First-principles data

With r2SCAN, we obtain for TiNb5C4 (titanium niobium carbide) (space group C2/m, no. 12) a ΔSC of 0.022 meV, a λL of 75 nm, a SC coherence length (ξ) of 2500 nm, a Sommerfeld constant γ including the electron-phonon factor (1 + λ) of 12 mJ/(K² mol of formula units), a spin-summed density of states at the Fermi energy of 0.37 per eV per atom and a plasma energy ħω_p of 3.1 eV.

With PBEsol + spin-orbit coupling, we obtain for Ta3B4 (space group Immm) a ΔSC of 0.029 meV, a λL of 40 nm, a SC coherence length (ξ) of 3800 nm, a Sommerfeld constant γ including the electron-phonon factor (1 + λ) of 5.8 mJ/(K² mol of formula units), a spin-summed density of states at the Fermi energy of 0.26 per eV per atom and a plasma energy ħω_p of 5.7 eV.

With r2SCAN, we obtain for Y3Ni2Ga7 intermetallic (space group Cmmm, no. 65) a ΔSC of 0.14 meV, a relative spread of the superconducting gap of 60 %, a λL of 57 nm, a SC coherence length (ξ) of 540 nm, a Sommerfeld constant γ including the electron-phonon factor (1 + λ) of 19 mJ/(K² mol of formula units) and a spin-summed density of states at the Fermi energy of 0.45 per eV per atom.

Calculations on Zr3P (space group P42/n) with PBEsol yield a ΔSC of 0.15 meV, a relative spread of the superconducting gap of 31 %, a λL of 140 nm, a SC coherence length (ξ) of 160 nm, a Sommerfeld constant γ including the electron-phonon factor (1 + λ) of 11 mJ/(K² mol of formula units) and a spin-summed density of states at the Fermi energy of 0.79 per eV per atom.

With r2SCAN, we obtain for Sc4SeS3 (space group Cmmm, no. 65) a ΔSC of 0.29 meV, a relative spread of the superconducting gap of 95 %, a λL of 61 nm, a SC coherence length (ξ) of 240 nm, a Sommerfeld constant γ including the electron-phonon factor (1 + λ) of 13 mJ/(K² mol of formula units) and a spin-summed density of states at the Fermi energy of 0.46 per eV per atom.

With r2SCAN, we obtain for ScNiZn intermetallic (space group Cmcm, no. 63) a ΔSC of 0.020 meV, a λL of 48 nm, a SC coherence length (ξ) of 3700 nm, a Sommerfeld constant γ including the electron-phonon factor (1 + λ) of 5.7 mJ/(K² mol of formula units), a spin-summed density of states at the Fermi energy of 0.59 per eV per atom and a plasma energy ħω_p of 4.8 eV.

With PBEsol + spin-orbit coupling, we obtain for TiW3 (space group P4/mmm) a ΔSC of 0.062 meV, a λL of 34 nm, a SC coherence length (ξ) of 1400 nm, a Sommerfeld constant γ including the electron-phonon factor (1 + λ) of 12 mJ/(K² mol of formula units), a spin-summed density of states at the Fermi energy of 0.87 per eV per atom and a plasma energy ħω_p of 6.8 eV.

Calculations on SrNiGe2 (strontium nickel germanide) (space group Cmcm, no. 63) with r2SCAN yield a ΔSC of 0.11 meV, a relative spread of the superconducting gap of 89 %, a λL of 53 nm, a SC coherence length (ξ) of 680 nm, a Sommerfeld constant γ including the electron-phonon factor (1 + λ) of 7.4 mJ/(K² mol of formula units) and a spin-summed density of states at the Fermi energy of 0.54 per eV per atom.

Calculations on Ta8W intermetallic (space group I4/mmm, no. 139) with PBEsol + spin-orbit coupling yield a ΔSC of 0.64 meV, a relative spread of the superconducting gap of 31 %, a λL of 37 nm, a SC coherence length (ξ) of 100 nm, a Sommerfeld constant γ including the electron-phonon factor (1 + λ) of 40 mJ/(K² mol of formula units) and a spin-summed density of states at the Fermi energy of 1.10 per eV per atom.

Calculations on MoPd4 intermetallic (space group I4/m, no. 87) with r2SCAN yield a ΔSC of 0.026 meV, a λL of 56 nm, a SC coherence length (ξ) of 1900 nm, a Sommerfeld constant γ including the electron-phonon factor (1 + λ) of 16 mJ/(K² mol of formula units), a spin-summed density of states at the Fermi energy of 1.00 per eV per atom and a plasma energy ħω_p of 4.1 eV.

With r2SCAN, we obtain for Y3AlC3 (yttrium aluminum carbide) (space group Pmma, no. 51) a ΔSC of 0.019 meV, a λL of 70 nm, a SC coherence length (ξ) of 4100 nm, a Sommerfeld constant γ including the electron-phonon factor (1 + λ) of 6.6 mJ/(K² mol of formula units), a spin-summed density of states at the Fermi energy of 0.30 per eV per atom and a plasma energy ħω_p of 3.3 eV.

With r2SCAN, we obtain for copper disulfide (CuS2) (space group Pnnm, no. 58) a ΔSC of 0.071 meV, a λL of 47 nm, a SC coherence length (ξ) of 1300 nm, a Sommerfeld constant γ including the electron-phonon factor (1 + λ) of 4.3 mJ/(K² mol of formula units), a spin-summed density of states at the Fermi energy of 0.42 per eV per atom and a plasma energy ħω_p of 5.0 eV.

Calculations on ZrPtAl intermetallic (space group P-62m, no. 189) with r2SCAN yield a ΔSC of 0.23 meV, a relative spread of the superconducting gap of 62 %, a λL of 75 nm, a SC coherence length (ξ) of 210 nm, a Sommerfeld constant γ including the electron-phonon factor (1 + λ) of 6.6 mJ/(K² mol of formula units) and a spin-summed density of states at the Fermi energy of 0.60 per eV per atom.

Calculations on CaZn4 intermetallic (space group I4/mmm, no. 139) with r2SCAN yield a ΔSC of 0.20 meV, a relative spread of the superconducting gap of 23 %, a λL of 34 nm, a SC coherence length (ξ) of 600 nm, a Sommerfeld constant γ including the electron-phonon factor (1 + λ) of 8.7 mJ/(K² mol of formula units) and a spin-summed density of states at the Fermi energy of 0.47 per eV per atom.

Calculations on B2 ScRu (space group Pm-3m) with r2SCAN yield a ΔSC of 0.023 meV, a λL of 30 nm, a SC coherence length (ξ) of 4800 nm, a Sommerfeld constant γ including the electron-phonon factor (1 + λ) of 4.6 mJ/(K² mol of formula units), a spin-summed density of states at the Fermi energy of 0.71 per eV per atom and a plasma energy ħω_p of 7.6 eV.

Calculations on WN (space group Pm-3m) with r2SCAN yield a ΔSC of 0.37 meV, a relative spread of the superconducting gap of 76 %, a λL of 45 nm, a SC coherence length (ξ) of 260 nm, a Sommerfeld constant γ including the electron-phonon factor (1 + λ) of 1.9 mJ/(K² mol of formula units) and a spin-summed density of states at the Fermi energy of 0.26 per eV per atom.

With r2SCAN, we obtain for MnP-type palladium monosilicide a ΔSC of 0.021 meV, a λL of 42 nm, a SC coherence length (ξ) of 6100 nm, a Sommerfeld constant γ including the electron-phonon factor (1 + λ) of 1.6 mJ/(K² mol of formula units), a spin-summed density of states at the Fermi energy of 0.25 per eV per atom and a plasma energy ħω_p of 5.5 eV.

With PBEsol + spin-orbit coupling, we obtain for Y2Ni2Sn intermetallic (space group Immm, no. 71) a ΔSC of 0.023 meV, a λL of 65 nm, a SC coherence length (ξ) of 2500 nm, a Sommerfeld constant γ including the electron-phonon factor (1 + λ) of 11 mJ/(K² mol of formula units), a spin-summed density of states at the Fermi energy of 0.66 per eV per atom and a plasma energy ħω_p of 3.6 eV.

Calculations on ScTe (space group P63/mmc) with r2SCAN yield a ΔSC of 0.021 meV, a λL of 100 nm, a SC coherence length (ξ) of 2000 nm, a Sommerfeld constant γ including the electron-phonon factor (1 + λ) of 4.4 mJ/(K² mol of formula units), a spin-summed density of states at the Fermi energy of 0.68 per eV per atom and a plasma energy ħω_p of 2.3 eV.

With r2SCAN, we obtain for LuZnSn2 intermetallic (space group P4/nmm, no. 129) a ΔSC of 0.21 meV, a relative spread of the superconducting gap of 44 %, a λL of 46 nm, a SC coherence length (ξ) of 510 nm, a Sommerfeld constant γ including the electron-phonon factor (1 + λ) of 5.7 mJ/(K² mol of formula units) and a spin-summed density of states at the Fermi energy of 0.36 per eV per atom.

Calculations on PdSbTe (space group P213) with PBEsol + spin-orbit coupling yield a ΔSC of 0.017 meV, a λL of 61 nm, a SC coherence length (ξ) of 4900 nm, a Sommerfeld constant γ including the electron-phonon factor (1 + λ) of 4.2 mJ/(K² mol of formula units), a spin-summed density of states at the Fermi energy of 0.43 per eV per atom and a plasma energy ħω_p of 3.8 eV.

With r2SCAN, we obtain for CsCl-type LuHg (space group Pm-3m) a ΔSC of 0.033 meV, a λL of 43 nm, a SC coherence length (ξ) of 3200 nm, a Sommerfeld constant γ including the electron-phonon factor (1 + λ) of 3.5 mJ/(K² mol of formula units), a spin-summed density of states at the Fermi energy of 0.52 per eV per atom and a plasma energy ħω_p of 5.5 eV.